{"compound": "bare cubic TaN(100), distorted", "system": "reaction Mo(cht)(CO)3 → MoC10H8O3* (in which its C bonds to the surface's N; Mo(cht)(CO)3 = tricarbonyl(cycloheptatriene)molybdenum), 1.54 nm² cell, gas at 10 Pa", "method": "transition-state theory on rev-vdW-DF2//r2SCAN+rVV10", "remark": "this method missed its lab check on sticking probabilities; a structure isn't fully relaxed; its electronic state is in doubt; the adsorbed molecule has a nearly broken bond; the ideal slab's distortion is peculiar to this cell; with estimated vibrations", "log10[k(250 °C)/s⁻¹] for the adsorbed precursor state reacting": -1.6}
{"compound": "amorphous SiO2 with 4.1×10¹⁴ OH/cm²", "system": "reaction O-[C3H9Si]* + NiCp2 → O-Ni(C5H5)* + [C3H9Si]C5H5 (NiCp2 = bis(cyclopentadienyl)nickel) at a full inhibitor layer of (dimethylamino)trimethylsilane (bound by SiMe3(NMe2) + H* → SiC3H9* + C2H7N; 2.8 per nm²), less one molecule per cell,, 1.45 nm² cell", "method": "r2SCAN+rVV10", "remark": "not checked against measurements; a higher saddle may lie on the way; an unconfirmed saddle; one patch of a glass that a learned potential made; the slab has a lower form", "transition-state energy relative to the separated reactants [eV]": 2.71, "activation barrier relative to the adsorbed state [eV]": 3.40}
{"compound": "amorphous HfO2 with 6.7×10¹⁴ OH/cm²", "system": "reaction O-H* + Hf(NMe2)4 → O-Hf(NMe2)3* + HNMe2 (Hf(NMe2)4 = tetrakis(dimethylamido)hafnium) at a full inhibitor layer of (dimethylamino)dimethyl(3,3,3-trifluoropropyl)silane (bound by SiMe2(C2H4CF3)(NMe2) + H* → SiC5H10F3* + C2H7N; 1.7 per nm²), less one molecule per cell,, 1.19 nm² cell", "method": "rev-vdW-DF2//r2SCAN+rVV10", "remark": "not checked against measurements; one patch of a glass that a learned potential made", "final-state energy with products adsorbed, relative to reactants at infinite separation [eV]": -0.91, "E(separated products) − E(separated reactants) [eV]": -1.62}
{"compound": "bare (0001) face of ruthenium", "system": "bis(hexafluoroacetylacetonato)copper adsorbed, 1.57 nm² cell, gas at 10 Pa", "method": "transition-state theory on r2SCAN+rVV10", "remark": "crowded by its periodic images; the adsorbed molecule has a nearly broken bond", "log10 of the equilibrium fractional coverage by the intact molecule at 250 °C, ignoring reactions": 0.0}